Calculated properties

[HSE06] Nb4AsP3 (Pmm2), v_Nb^{0} center (site 6 of 6), 32-atom host supercell: calculated HOMO-LUMO energy gap ΔEHL = 0.000 eV
[PBEsol] CdHg4Zn2Te7 (Imm2), Se_Te center (site 3 of 7), 1-in-14 replacement: calculated HOMO-LUMO energy gap ΔEHL = 0.000 eV
[HSE06] PbSn2S3 (P-3m1), In_Pb center, 1-in-4 replacement: calculated HOMO-LUMO energy gap ΔEHL = 0.000 eV
[r2SCAN] NbAs2 (C2/m), Fe_As center (8-fold site), 1-in-24 replacement: calculated HOMO-LUMO energy gap ΔEHL = 0.000 eV
[vdW-DF3-opt1] YSc4AlN6 (Pm), neutral Y-on-Sc antisite (site 1 of 4), 24-atom cell: calculated HOMO-LUMO energy gap ΔEHL = 0.199 eV
[SOGGA] Ga5AlAs3Sb3 (Pm), neutral Al-on-Ga antisite (site 5 of 5), 24-atom cell: calculated HOMO-LUMO energy gap ΔEHL = 0.000 eV
[PBE0] C40 CrSi2 (P6_222), Y_Cr center, with 11.1% yttrium (remark: doubtful): calculated HOMO-LUMO energy gap ΔEHL = 0.000 eV, cell spin magnetic moment = 0.500 μ_B, maximum local spin moment = 1.448 μ_B
[rVV10] MgIn2Po4 (I-4), Cd substituting for Mg, 1 in 5: calculated HOMO-LUMO energy gap ΔEHL = 0.155 eV
[PBEsol+D3(BJ)] In5Al2As7 (P1), Hg_Al center (site 2 of 2), 1-in-4 replacement: calculated HOMO-LUMO energy gap ΔEHL = 0.000 eV
[PBEsol] Ti3SnO8 (P2), P_O center (site 2 of 4), 1-in-16 replacement: calculated HOMO-LUMO energy gap ΔEHL = 0.000 eV
[HSE06] In4P3As (Pm), v_P^{0} center (site 1 of 6), 32-atom host supercell: calculated HOMO-LUMO energy gap ΔEHL = 0.000 eV
[LDA] BaCdP2O7 (P-1), P_Cd^{0} center, 44-atom host supercell: calculated HOMO-LUMO energy gap ΔEHL = 0.990 eV
[BLYP] Ba2CoReO6 (Fm-3m) (remark: not the ground state): calculated HOMO-LUMO energy gap ΔEHL = 0.018 eV
[HSE06] CsSc3Cu2Te6 (C2/m), neutral Sc-on-Te antisite (next to 3 Cu and 2 Sc), 36-atom cell (remark: doubtful: the moment doesn't fit the electron count, so bands are partly filled on this k-mesh): calculated HOMO-LUMO energy gap ΔEHL = 0.000 eV, cell spin magnetic moment = 2.502 μ_B, maximum local spin moment = 0.883 μ_B
[HSE06] SrO6Cl2 (Fdd2), S substituting for Cl, 1 in 8: calculated HOMO-LUMO energy gap ΔEHL = 3.175 eV, cell spin magnetic moment = 1 μ_B, maximum local spin moment = 0.240 μ_B
[LDA] CdHgSSe (P3m1): calculated HOMO-LUMO energy gap ΔEHL = 0.000 eV